H_i near the Si3N4/Al0.25Ga0.75N interface, both polar faces of Al0.25Ga0.75N, 5.7 Å into the amorphous Si3N4 from interface 2, the N face, (000-1), of Al0.25Ga0.75N against Si3N4, bonded to 1 N at charge +1, bonded to 1 Si at charge -1, Fermi level at the VBM of Al0.25Ga0.75N, against H2 molecules | DFT-r2SCAN (remark: one site in one model; the defect moves or rebonds away from this site; its depth differs with its charge; not checked against measurements) | formation energy (charge -1) 2.43 eV
CH2C(CH)CH2 adsorbate on NiAl(100), Al-terminated | RPBE//rev-vdW-DF2 (remark: the same calculation in rev-vdW-DF2 missed its lab check) | formation energy (against CH4(g) and H2(g)) 3.39 eV
CH3N adsorbate on Ni2Al3(10-11), Al-terminated | rev-vdW-DF2 (remark: this method missed its lab check) | formation energy (against CH4(g), NH3(g) and H2(g)) -0.30 eV
SiH3 adsorbed on Si-terminated PtSi(011) (axes b < a < c) precovered with 3.8 CH3 per nm², 1.58 nm² cell | rev-vdW-DF2 (remark: this method missed its lab check on clean surfaces) | formation energy (against SiH4(g) and H2(g)) -0.87 eV | change in adsorption energy from the clean surface (positive if weaker) 0.03 eV
interstitial H near the interface of Al2O3 on 4H-SiC(0001), 2.5 Å into the 4H-SiC from interface 2, the C face, (000-1), of 4H-SiC against Al2O3, bonded to 1 C + 1 Si at charge +1, bonded to 1 C at charge -1, Fermi level at the VBM of 4H-SiC, against H2 molecules | HISS (remark: one site in one model; not checked against measurements) | formation energy (charge +1) -0.03 eV | formation energy (charge 0) 2.30 eV | formation energy (charge -1) 4.45 eV
interstitial O atom near the interface of a Si4O5N2 layer on Si(001), 5.4 Å into the Si from interface 1, bonded to 2 Si at charge 0, Fermi level at the VBM of Si, against O2 molecules | DFT-HSE06 (remark: one site in one model; not checked against measurements) | formation energy (charge 0) -2.92 eV
interstitial H near the interface of SiO2 on relaxed Si0.25Ge0.75(001), 1.5 Å into the amorphous SiO2 from interface 2, bonded to 1 O at charge +1, bonded to 1 Si at charge -1, Fermi level at the VBM of Si0.25Ge0.75, against H2 molecules | HISS (remark: one site in one model; the H stays a proton, with its electrons on the stack's own atoms; not checked against measurements) | formation energy (charge 0) 1.38 eV
SiI2OCH(CH3)2* on TiSi2(131) (C54 phase, Si/Ti termination, cell with a < b < c) | RPBE//rev-vdW-DF2 (remark: the same calculation in rev-vdW-DF2 missed its lab check; some starts fell apart, so it may be short-lived) | formation energy (against CH4(g), H2O(g), SiH4(g), HI(g) and H2(g)) -0.43 eV
Ir(100) with adsorbed cyclo-C(CH)CCCCH(O) | rev-vdW-DF2 (remark: this method missed its lab check) | formation energy (against CH4(g), H2O(g) and H2(g)) 8.35 eV
CH2C(O)CHCCH on the Al/Ru-terminated (110) surface of RuAl | rev-vdW-DF2 (remark: this method missed its lab check) | formation energy (against CH4(g), H2O(g) and H2(g)) 4.78 eV
Ga-vacancy defect near the interface of a pseudomorphically strained Al0.25Ga0.75N epilayer on GaN(0001), 1.0 Å into the Al0.25Ga0.75N from interface 2, the N face, (000-1), of GaN against Al0.25Ga0.75N, at a site bonded to 4 N, Fermi level at the VBM of GaN, against α-Ga | DFT-r2SCAN (remark: one site in one model; a broken-symmetry spin state; not checked against measurements) | formation energy (charge +1) 7.47 eV
interstitial carbon near the 4H-SiC(11-20)/SiO2 interface, 0.7 Å into the amorphous SiO2 from interface 2, bonded to 1 C + 1 O at charge +2, bonded to 1 C + 1 O + 1 Si at charge -2, Fermi level at the VBM of 4H-SiC, against graphite | HISS (remark: one site in one model; not checked against measurements) | formation energy (charge +2) -1.03 eV | formation energy (charge +1) 1.00 eV | formation energy (charge 0) 1.52 eV | formation energy (charge -1) 4.94 eV | formation energy (charge -2) 9.74 eV
SiH3SiHSiH3 adsorbed on Si-terminated NiSi2(111) precovered with 8.7 Cl per nm², 1.15 nm² cell | RPBE//rev-vdW-DF2 (remark: the same calculation in rev-vdW-DF2 missed its lab check on clean surfaces; the surface itself rearranges) | formation energy (against SiH4(g) and H2(g)) 2.12 eV | change in adsorption energy from the clean surface (positive if weaker) 2.14 eV
COOH on I-precovered Mo(321) (5.4 I/nm²), 1.11 nm² cell | r²SCAN+rVV10//rev-vdW-DF2 (remark: the same calculation in rev-vdW-DF2 missed its lab check on clean surfaces) | formation energy (against H2O(g), CH4(g) and H2(g)) 1.48 eV | change in adsorption energy from the clean surface (positive if weaker) 1.06 eV
CH3CHI adsorbed on Ru(0001) precovered with 1.9 (MeCp) per nm², 1.59 nm² cell | rev-vdW-DF2 (remark: this method missed its lab check on clean surfaces; an adsorbed state may be short-lived) | formation energy (against CH4(g), HI(g) and H2(g)) 2.03 eV
interstitial H near the interface of GeO2 on Ge(111), 1.2 Å into the amorphous GeO2 from interface 1, bonded to 1 O at charge +1, bonded to 1 O at charge -1, Fermi level at the VBM of Ge, against H2 molecules | DFT-HSE06 (remark: one site in one model; the H stays a proton, with its electrons on the stack's own atoms; not checked against measurements) | formation energy (charge 0) 0.52 eV | formation energy (charge -1) 0.96 eV
CH3C(O)O on the (100) surface of rhodium | rev-vdW-DF2 (remark: this method missed its lab check) | formation energy (against CH4(g), H2O(g) and H2(g)) 1.31 eV
fluorine interstitial defect in a-In-Zn-O, In/Zn = 2/1, at a site where it rests at charge -1 as a fluoride ion, with F bonded to Zn at 2.07 Å, In at 2.18 Å, In at 2.47 Å, Fermi level at the conduction band minimum, against ½F2 | DD-PBE0 (remark: a learned potential made the glass; not checked against measurements; one site in one model) | formation energy (charge -1) -3.19 eV
W on Hf's site near the interface of monoclinic HfO2(001) on amorphous SiO2, 1.1 Å into the monoclinic HfO2 from interface 2, at a site bonded to 7 O, Fermi level at the VBM of monoclinic HfO2, against bcc W and hcp Hf | DFT-r2SCAN (remark: one site in one model; includes a wider rearrangement of the stack; not checked against measurements) | formation energy (charge -2) 15.17 eV | formation energy (charge -3) 20.17 eV
germanium vacancy close to the Ge(001)/HfO2 interface, 1.8 Å into the Ge from interface 1, the upper (001) face of Ge against HfO2, at a site bonded to 4 Ge, Fermi level at the VBM of Ge, against Ge | DFT-HSE06 (remark: one site in one model; includes a wider rearrangement of the stack; not converged with the cell's size; not checked against measurements) | formation energy (charge +1) -1.22 eV | formation energy (charge 0) 0.80 eV | formation energy (charge -1) 0.85 eV | formation energy (charge -2) 1.20 eV | formation energy (charge -3) 3.28 eV | formation energy (charge -4) 4.46 eV
H_i near the Si3N4/GaN interface, both polar faces of GaN, 1.0 Å into the amorphous Si3N4 from interface 1, the Ga face, (0001), of GaN against Si3N4, bonded to 1 N at charge +1, bonded to 1 Si at charge -1, Fermi level at the VBM of GaN, against H2 molecules | DFT-r2SCAN (remark: one site in one model; the defect moves or rebonds away from this site; not checked against measurements) | formation energy (charge 0) 1.69 eV | formation energy (charge -1) 2.44 eV
interstitial H near the interfaces of the ZrO2/SiO2 stack on Si(001), 2.0 Å into the amorphous ZrO2 from interface 3, the second interface of SiO2 with ZrO2, bonded to 1 O at charge +1, bonded to 2 Zr at charge -1, Fermi level at the VBM of Si, against H2 molecules | DFT-HSE06 (remark: one site in one model; not converged with the cell's size; its depth differs with its charge; not checked against measurements) | formation energy (charge -1) 0.84 eV
H interstitial near the amorphous La2O3/amorphous SiO2 interface, 1.6 Å into the amorphous La2O3 from interface 2, bonded to 1 La + 1 O at charge +1, bonded to 4 La at charge -1, Fermi level at the VBM of amorphous La2O3, against H2 molecules | DFT-HSE06 (remark: one site in one model; the H stays a proton, with its electrons on the stack's own atoms; not checked against measurements) | formation energy (charge 0) 0.79 eV
SiHI2 on C6H6-precovered (1.8 nm⁻²) Si-terminated tetragonal MoSi2(112), 1.65 nm² cell | rev-vdW-DF2 (remark: this method missed its lab check on clean surfaces) | formation energy (against HI(g), SiH4(g) and H2(g)) -2.59 eV